DFT results

rev-vdW-DF2 on r2SCAN+rVV10 geometries predicts that the reaction In-O + H2S → In-SH + H-O of one molecule with one In-O bond in amorphous In2O3 (mean over 3 typical bonds) (remark: the same calculation in r2SCAN+rVV10 missed its lab check on reaction energies; a learned potential made the glass; the search is unsure in glasses with a metal; many such bonds gave no path; at some sites the attacked bond doesn't fully break; at some sites it includes a lasting rearrangement of the glass) has an energy change on reaction, starting from the free gas and the gas-free glass (negative when favoured) of 2.55 eV. rev-vdW-DF2 predicts that an ordered monolayer of the sulfonic acid C8H18O3S (R-SO3H → RSO3* + H*, R = octyl, H* on a surface anion) on bare La2O3(0001) in its hexagonal polymorph (4.99 molecules per nm², 2 per cell) (remark: includes a rearrangement of the surface) has a number of gauche defects in the chains of 0 per cell, an average number of molecule–surface bonds of 4.5 per molecule and an average O–La bond length (molecule–surface) of 2.81 angstrom. rev-vdW-DF2 predicts that the band of the bend of CH bonded to two C and Hf (mixed with the C-C stretch of CH bonded to two C and Hf; the 3rd highest in wavenumber of 6 such; 4 modes per cell) at the reacting site after the step O-H* + HfCp2Cl2 → O-Hf(C5H5)2Cl* + HCl on α-cristobalite SiO2(101) surface with 4.9 single silanol groups per nm² (1.6 nm² cell) (remark: not checked against measurements; the product may have lower forms) has a per-cell infrared absorption intensity for light polarized normal to the surface of 3.3 km/mol. rev-vdW-DF2//r2SCAN+rVV10 predicts that the etch step (*Ge)2(*GeI)GeI + I(g) → (*Ge)2GeI2 + *GeI• (I• breaking the Ge-Ge dimer bond) on Ge(100)-(2×1), with one I on each dimer atom (1.28 nm² cell) (remark: not checked against measurements; without the halogen atom's spin-orbit coupling) has a ΔE_ads before reaction (negative if bound) of -0.68 eV. PBEsol gives the band of the Mo-Cl stretch of Cl bonded to Mo (mixed with the skeletal bend at Mo bonded to three Cl and two O; the higher in wavenumber of 2 such; 2 modes per cell) at the reacting site after the step O-MoCl4* + H2O → O-MoCl3(OH)* + HCl (earlier: MoCl5 binds at O-H and loses Cl as HCl) on OH-terminated α-Al2O3(0001) with 15.3 bridging OH nm⁻² (1.4 nm² cell) (remark: the product may have lower forms) an average bond length for the stretching mode of 2.308 angstrom. r²SCAN gives the lithium–vacancy complex (LiAl–VN) in Al1 N1 (charge +1) (remark: such values missed their lab check) an initial-state ΔE_B(N 1s) w.r.t. perfect crystal (avg. of 2 atoms at r = 2.4 Å from defect center, lower-valued of 2 site types at this r) of -0.79 eV, an initial-state N 1s core-level binding energy shift relative to the pristine crystal for an atom 2.4 Å from the defect center (higher value of 2 inequivalent site types at that distance) of -0.60 eV, an initial-state N 1s core-level binding-energy shift relative to the perfect crystal, averaged over 2 atoms 3.3 Å from the defect center of 0.93 eV, a N 1s XPS binding energy shift from the pristine host (initial-state approximation, one atom 4.0 Å away from the defect center) of 0.98 eV, a N 1s XPS binding energy shift from the pristine host (initial-state approximation, one atom 4.1 Å away from the defect center) of 1.00 eV and a N 1s XPS binding energy shift from the pristine host (initial-state approximation, one atom 5.3 Å away from the defect center) of 1.23 eV. HISS predicts that an N dangling bond (backed by two Si) with added Cl near the interface of nitrided SiO2 on Si(001) (2.0 Å into the amorphous SiO2 from interface 2) (remark: one site in one model; the site was built around H, so may be tight; a lower structure may be missing; not checked against measurements) has a binding energy with respect to atomic Cl (positive = exothermic binding), q = 0 → 0 of 1.38 eV, an energy required to remove Cl as a free atom with E_F at the top of the Si valence band of 1.38 eV, an energy required to remove Cl as a free atom with E_F at the center of the Si bandgap of 0.73 eV and a binding energy E_b with respect to a free Cl atom (E_F at the Si CBM, E_b > 0 if bound) of 0.02 eV. r2SCAN on r2SCAN+rVV10 geometries gives a Ti atom (bonded to 4 O, and to 2 O of the surface) of intact adsorbed Ti(OMe)4 on amorphous HfO2 with 6.7 OH per nm² (coverage 0.84 per nm²) (remark: one small patch, and a learned potential made the glass; a bond of the surface opens; less sure, as electrons probably drifted into a level that the hole pulls down) a final-state partial charge on Ti from Bader analysis, including the charge of the core hole of 2.07 e and a Bader electrons gained by the adsorbate upon core-hole creation (overestimates the charge transfer) of 0.47. HSE06 on r2SCAN geometries predicts that an In atom (bonded to 5 O; 2.93 Å from the defect) at an O vacancy holding two H (charge 0; as two H on metals; the missing O was bonded to 2 In and 1 Zn; nearest metals Zn at 2.0 Å, In at 2.1 Å, Zn at 2.9 Å, In at 3.1 Å and Zn at 3.4 Å) in amorphous In-Ga-Zn oxide (In:Ga:Zn = 2:1:2) (remark: such values missed their lab check, which had only other elements; a learned potential made the glass; includes a lasting rearrangement of the glass) has a ¹¹⁵In quadrupole coupling C_Q (eQV_zz/h) of -69 MHz. PBEsol gives Al1 Co1 in Pm-3m, No. 221 (in shear on (110) along [1-11], other stresses relaxed) (remark: the same calculation in r2SCAN missed its lab check) a theoretical shear strength at the first true-stress peak of 13.9 GPa. r2SCAN with half a core hole predicts that an O atom (of a hydroxyl; neighbours Ga at 1.90 Å (which has 4 O), In at 2.61 Å (6 O); H at 0.984 Å; 0.98 Å from the defect) at interstitial H (charge +1; as a hydroxyl; nearest metals Ga at 2.4 Å, In at 2.6 Å, In at 2.7 Å, In at 2.8 Å and In at 3.1 Å) in non-crystalline In–Ga–Zn oxide with [In]:[Ga]:[Zn] = 2:1:3 (1 eV broadening, energy scale calibrated to ZnO's measured peak) (remark: not checked against measurements; a learned potential made the glass) has a peak absorption cross section at the oxygen K edge (1st peak out of 2) of 1.60 Mb and a maximum cross-section σ_max of O K-edge absorption peak 2 of 2 of 0.43 Mb. r²SCAN gives an O atom (bonded to 2 In and 2 Zn; 2.52 Å from the defect) at an O vacancy holding one H (charge +1; as H on metal; the missing O was bonded to 1 In and 3 Zn; nearest metals Zn at 1.9 Å, Zn at 2.0 Å, In at 2.3 Å, Zn at 2.6 Å and Zn at 3.4 Å) in amorphous In-Zn mixed oxide with a molar In-to-Zn ratio of 1:2 (remark: not checked against measurements; a learned potential made the glass; without the cell's charged background, about 0.2 eV higher per unit of positive charge; with the core hole its sign may differ) an initial-state O 1s core-level shift (CLS) from the mean O binding energy in the defect-free film of 0.40 eV and an O 1s binding energy shift without final-state effects, relative to the same atom in the absence of the defect of 0.20 eV. r2SCAN+rVV10 predicts that the band of the bend of OH bonded to two Zn (the lower in wavenumber of 2 such; one mode per cell) at the reacting site before the step O-H* + O-SiH3* → (O)2SiH2* + H2 (earlier: SiH3(NiPr2) binds at O-H and loses NiPr2 as HNiPr2) on amorphous InGaZnO4 with 6.9 OH per nm² (1.2 nm² cell) (remark: such values missed their lab check in r2SCAN+rVV10; one small patch, and a learned potential made the glass; less sure, as it couples to atoms that were held) has a harmonic wavenumber of 700 cm^-1 and a harmonic freq. (deuterated, H → D) of 515 cm^-1. HSE06 on r2SCAN geometries predicts that an In atom (bonded to 5 O; to 6 O without the defect; 2.50 Å from the defect) at an O vacancy (charge +2; the missing O was bonded to 4 In; nearest metals In at 2.2 Å, In at 2.4 Å, In at 2.5 Å, In at 2.5 Å and In at 3.0 Å) in amorphous In-Ga-Zn oxide (In:Ga:Zn = 3:2:1) (remark: such values missed their lab check, which had only other elements; a learned potential made the glass) has a ¹¹⁵In quadrupole coupling C_Q (eQV_zz/h) of -314 MHz. HSE06 gives an N vacancy with added H near the interface of Si3N4 on the polar faces of Al0.25Ga0.75N (1.4 Å into the Al0.25Ga0.75N from interface 1, the metal face, (0001), of Al0.25Ga0.75N against Si3N4) (remark: one site in one model) a total spin moment in charge state 0 of 0.00 μ_B, a closest-neighbor bond length of the H atom, to Ga, charge state 0 of 1.614 angstrom and a net atomic charge on the H atom from IAO population analysis, charge state 0 of -0.18 e. ωB97X-D3(BJ) gives the gas-phase reaction MoCp2 + SiF(OH)(OSiH3)2 → MoH(OSiF(OSiH3)2)Cp2 (second reactant: a molecular model of a silanol beside a fluoride; surface modeled: silica) a transition-state entropy relative to the separated reactants at 298 K and 1 bar for the triplet pathway of -211.5 J/(mol K) and a zero-point component of ΔH‡ for the S = 1 pathway vs. separated reactants of -0.6 kJ mol⁻¹.